Simulation summary

Q: What does r2SCAN give for C15 YNi$_2$?
A: The bulk modulus is 129 GPa.

Q: What does r²SCAN+U give for CuCd2O3 in C2/c?
A: The shear modulus is 48 GPa and the Young's modulus is 129 GPa.

Task: estimate the r2SCAN result for CaCl2 in P42/mnm.
Answer: density 2.16 g/cm³, energy above competing phases -251 meV/atom and cohesive energy 4.30 eV/atom
In experiments on CaCl2 (Pnnm), the density is 2.22 g/cm³ (298 K) and the cohesive energy is 4.23 eV per atom.

Q: What does r²SCAN+rVV10 give for Cd1 Ge1 Mg1 in F-43m?
A: The formation energy is -0.14 eV per atom.

Q: What does r2SCAN give for O4 Si3 in C222?
A: The net magnetic moment is 0.00 μB per atom.

Task: estimate the r2SCAN result for Al3 O6 Sc1 in Ia-3.
Answer: formation energy -3.33 eV per atom

Q: What does r2SCAN give for B16 Fe5 N16 Ni1 S6(001) surface in C2?
A: The surface energy is 0.06 J/m².

Q: What does r2SCAN give for CoIr in P4/mmm?
A: The formation energy is 0.07 eV per atom.

Q: What does r2SCAN give for Br1 Ca10 Cl1 Cs4 F22 in Amm2 (no spin)?
A: The formation energy is -3.82 eV per atom.

Task: estimate the r²SCAN+U result for Mn1 O6 Pd1 Te1 in P312.
Answer: shear modulus 74 GPa and Young's modulus 190 GPa

Q: What does r2SCAN give for Ag5 F12 Li2 in P-1?
A: The net magnetic moment is 0.00 μB per atom.

Task: estimate the r²SCAN+DMFT at 600 K with a fixed double counting, paramagnetic result for H1 S1 Ti1 in P-6m2 (double counting: fixed, bands: r2scan, kelvin: 600).
Answer: paramagnet's gap by DMFT 0.0 eV, mass enhancement by DMFT 1.23, electronic heat capacity coefficient γ by DMFT, per formula unit 5.6 mJ/(mol K²), paramagnet's largest lasting local moment along one axis by DMFT 0.17 μB and largest instantaneous local moment along one axis by DMFT 1.56 μB

Q: What does r2SCAN give for Ca1 O6 Ru1 Sc1 Sr1 in P2$_1$?
A: The density is 5.01 g/cm³, the energy above competing phases is 12 meV/atom and the cohesive energy is 5.88 eV/atom.

Task: estimate the r2SCAN result for H1 O6 Ru3 in Pmn2$_1$.
Answer: bulk modulus 219 GPa

Q: What does r²SCAN+rVV10 give for Ir1 O4 Sn1 in Cmmm?
A: The formation energy is -1.37 eV per atom.

Task: estimate the r2SCAN result for YInTiO5 in Cmc21.
Answer: formation energy -2.99 eV per atom